Calculated properties

Within r2SCAN, tetragonal Ga2PdHf2 (space group P4/mbm) is found to have a states at Fermi level with spin-orbit coupling of 0.35 per eV per atom.
orthorhombic Zr2SeS3 (space group Pmn21) was studied in r2SCAN+rVV10, where its mean Bader basin volume (Zr) equals 12.5 Å³, its mean Bader basin volume (Se) equals 31.7 Å³ and its mean Bader basin volume (S) equals 28.9 Å³.
Within r2SCAN+U, Sr4Ta3VO12 (space group Im-3m) is found to have an elastic constant (C11) of 355 GPa, an elastic constant (C12) of 82.1 GPa and an elastic constant (C44) of 76.5 GPa.
monoclinic Ga8Pt2Ir (space group C2/m) was studied in r2SCAN, where its interband ε2 (0.5 eV) equals 66, its interband ε2 (0.75 eV) equals 51, its interband ε2 (1 eV) equals 40, its interband ε2 (1.25 eV) equals 31, its interband ε2 (1.5 eV) equals 23 and its interband ε2 (2 eV) equals 19.
Within r2SCAN+rVV10, monoclinic SrBaGeS4 (space group P21/m) is found to have a bulk modulus of 38 GPa.
Within r2SCAN+rVV10, rhombohedral CrAgTe2 (space group R3m) is found to have a mean Bader basin volume (Ag) of 24.5 Å³, a mean Bader basin volume (Cr) of 12.3 Å³ and a mean Bader basin volume (Te) of 33.3 Å³.
TlPuSe2 (space group P63/mmc) was studied in r2SCAN+rVV10, where its computed least direct gap equals 0.78 eV and its computed band gap with spin-orbit coupling equals 0.30 eV.
rhombohedral GaBi2CaO6 (space group R3) was studied in HSE06, where its computed least direct gap equals 1.38 eV and its computed band gap with spin-orbit coupling equals 0.96 eV.
KCa2PuO6 (space group R3) was studied in r2SCAN+U, where its mean Bader basin volume (K) equals 18.5 Å³, its mean Bader basin volume (Ca) equals 12.6 Å³, its mean Bader basin volume (Pu) equals 13.3 Å³ and its mean Bader basin volume (O) equals 16.7 Å³.
tetragonal Pt6La2GeB (space group I4mm) was studied in r2SCAN, where its energy of formation equals -1.0 eV/atom.
Within r2SCAN+rVV10, triclinic C16H17ClN2O3 (space group P-1) is found to have a field gradient Vzz (Cl) of 34.5 ×10²¹ V/m², a field gradient's asymmetry (Cl) of 0.11, a quadrupole coupling size (Cl) of 68.1 MHz and a highest NQR line (Cl) of 34.1 MHz.
Within r2SCAN, tetragonal PtPd2Sb (space group P4/mmm) is found to have an electrons per atom (filled shells, Sb 5p) of 3.1 and a band centre from the Fermi level (filled shells, Sb 5p) of -5.39 eV.
monoclinic Tl2CsIF2 (space group P21/m) was studied in r2SCAN+rVV10, where its hole mass (at 6° from the normal to the ab plane) equals 0.76 m_e, its hole mass (at 6° from a) equals 3.0 m_e and its hole mass (along b) equals 4.2 m_e.
cubic TiRhSr2O6 (space group Fm-3m) was studied in HSE06, where its computed gap of one spin equals 3.05 eV.
Within r2SCAN+rVV10, RaSrBiAt (space group R3m) is found to have a mean Bader charge (Ra) of 1.34 e, a mean Bader charge (Sr) of 1.43 e, a mean Bader charge (Bi) of -1.91 e and a mean Bader charge (At) of -0.86 e.
monoclinic Li4O4C (space group Cm) was studied in r2SCAN shifted to the HSE06 gap, where its refractive index at 589 nm (at 29° from c) equals 1.47, its refractive index at 589 nm (along b) equals 1.60 and its refractive index at 589 nm (at 21° from a) equals 1.61.